a free-standing (-111) film of 6 cation layers cut from monoclinic (P21/c) ZrO2, with 2 H2O taken up on each face, doped with 2 Gd for Zr and 1 O vacancy per 44 Å² cell, dopants in the middle layers / PBEsol on r2SCAN+rVV10 geometries (remark: not checked against measurements) / solution energy relative to bixbyite Gd2O3 and monoclinic ZrO2: 0.618 eV per Gd